DFT results

## AlGa2InO4 [R-3m], m/n superlattice, m = 2, n = 2
LDA results
density of states N(E) averaged over approximately EF ± 0.4 eV: 0.081 states/eV per atom

## NaSmTe2 [R-3m]
r²SCAN+SOC results
density of states N(E) averaged over approximately EF ± 0.4 eV: 0.961 states/eV per atom
maximum site-projected spin moment: 5.144 μ_B
maximum absolute local orbital moment: 1.088 μ_B

## In2IrSn2 [Aea2], m/n superlattice, m = 1, n = 1
HSEsol results
density of states N(E) averaged over approximately EF ± 0.4 eV: 0.366 states/eV per atom

## Ti4Ag [I4/mmm]
MVS results
density of states N(E) averaged over approximately EF ± 0.4 eV: 1.031 states/eV per atom

## GeLa2Lu2OSi [P4/mmm], m/n superlattice, m = 2, n = 2
optPBE-vdW results
density of states N(E) averaged over approximately EF ± 0.4 eV: 0.751 states/eV per atom

## Mn2Ta4VW [P4/mmm], m/n superlattice, m = 1, n = 1
revTPSS results
density of states N(E) averaged over approximately EF ± 0.4 eV: 0.716 states/eV per atom

## WMoRu2 [P4/mmm]
LDA results
density of states N(E) averaged over approximately EF ± 0.4 eV: 0.984 states/eV per atom

## Hf2Pt3Rh3Zr4 [Pmmn], m/n superlattice, m = 2, n = 2
r²SCAN results
density of states N(E) averaged over approximately EF ± 0.4 eV: 0.469 states/eV per atom

## Ti3Zn [Pm-3m]
HSE results
density of states N(E) averaged over approximately EF ± 0.4 eV: 0.785 states/eV per atom

## Hf2IrPdSi2 [Pmc21], m/n superlattice, m = 1, n = 1
optB86b-vdW results
density of states N(E) averaged over approximately EF ± 0.4 eV: 0.514 states/eV per atom

## AgAuPt6 [P4/mmm], m/n superlattice, m = 3, n = 3
r²SCAN results
density of states N(E) averaged over approximately EF ± 0.4 eV: 0.927 states/eV per atom

## Cu6NiPt [P4/nmm], m/n superlattice, m = 2, n = 2
r²SCAN results
density of states N(E) averaged over approximately EF ± 0.4 eV: 0.382 states/eV per atom

## AgLaPdPtAl2 [P2/m], 1 + 1 superlattice
GGA-PBEsol results
density of states N(E) averaged over approximately EF ± 0.4 eV: 0.516 states/eV per atom

## Al2CoIr [P4/mmm], m/n superlattice, m = 2, n = 2
r²SCAN results
remark: doubtful: the average over energy may be far from the value at the Fermi level itself, and can even change the other way
density of states N(E) averaged over approximately EF ± 0.4 eV: 0.239 states/eV per atom

## PtSi2 [Fm-3m]
HSE results
density of states N(E) averaged over approximately EF ± 0.4 eV: 0.215 states/eV per atom

## BiCo2In2Ni2Sb [Pm], m/n superlattice, m = 1, n = 1
LAK results
density of states N(E) averaged over approximately EF ± 0.4 eV: 0.640 states/eV per atom

## BaGaPtSn2 [I4mm]
r²SCAN results
density of states N(E) averaged over approximately EF ± 0.4 eV: 0.358 states/eV per atom

## Fe2In [P-3m1]
TASK results
density of states N(E) averaged over approximately EF ± 0.4 eV: 0.372 states/eV per atom
electron spin polarization in an energy window around EF: -30.40 %
maximum site-projected spin moment: 2.778 μ_B

## Co8NiPd [Pmmm], m/n superlattice, m = 1, n = 1
GGA-PBEsol results
density of states N(E) averaged over approximately EF ± 0.4 eV: 1.106 states/eV per atom
electron spin polarization in an energy window around EF: -63.35 %
maximum site-projected spin moment: 1.704 μ_B

## HfMgPdZr [P4mm]
SCAN results
density of states N(E) averaged over approximately EF ± 0.4 eV: 0.546 states/eV per atom

## Cr4HfTa [F-43m]
r²SCAN results
density of states N(E) averaged over approximately EF ± 0.4 eV: 0.623 states/eV per atom

## ordered Hf0.5Ti0.5Ag [P21/m], m/n superlattice, m = 4, n = 4
r²SCAN-L results
density of states N(E) averaged over approximately EF ± 0.4 eV: 0.590 states/eV per atom

## As4MoNb [P2/c], m/n superlattice, m = 2, n = 2
GGA-PBEsol results
density of states N(E) averaged over approximately EF ± 0.4 eV: 0.389 states/eV per atom

## CHf3NZr3 [P3], m/n superlattice, m = 1, n = 1
r²SCAN+rVV10 results
density of states N(E) averaged over approximately EF ± 0.4 eV: 0.668 states/eV per atom

## Hf2Sn [I4/mmm]
GGA-PBEsol results
density of states N(E) averaged over approximately EF ± 0.4 eV: 0.635 states/eV per atom

## Fe3Ge2Mn3 [Pmmm], m/n superlattice, m = 1, n = 1
LDA results
density of states N(E) averaged over approximately EF ± 0.4 eV: 1.055 states/eV per atom
electron spin polarization in an energy window around EF: 23.56 %
maximum site-projected spin moment: 2.224 μ_B

## Al2Ta3Zr3 [R32]
WC results
density of states N(E) averaged over approximately EF ± 0.4 eV: 1.210 states/eV per atom

## LiMg2Y [P4/mmm], m/n superlattice, m = 1, n = 1
WC results
density of states N(E) averaged over approximately EF ± 0.4 eV: 0.837 states/eV per atom

## ordered GeAs0.5P0.5 [Amm2], m/n superlattice, m = 1, n = 1
r²SCAN results
density of states N(E) averaged over approximately EF ± 0.4 eV: 0.229 states/eV per atom

## PdPtSb2Yb2 [Pmn21], m/n superlattice, m = 2, n = 2
GGA-PBEsol results
density of states N(E) averaged over approximately EF ± 0.4 eV: 5.443 states/eV per atom
G_Hill: 36.91 GPa
modulus of elasticity (Hill average): 97.58 GPa
isotropic Poisson ratio (VRH): 0.322
polycrystalline longitudinal sound velocity: 3.625 km s⁻¹
vt (polycrystal): 1.858 km s⁻¹

## AuCuCoSn [Pmmm]
vdW-DF-cx results
density of states N(E) averaged over approximately EF ± 0.4 eV: 0.631 states/eV per atom

## PbRh10Sn [Cmmm], m/n superlattice, m = 2, n = 2
r²SCAN results
density of states N(E) averaged over approximately EF ± 0.4 eV: 1.183 states/eV per atom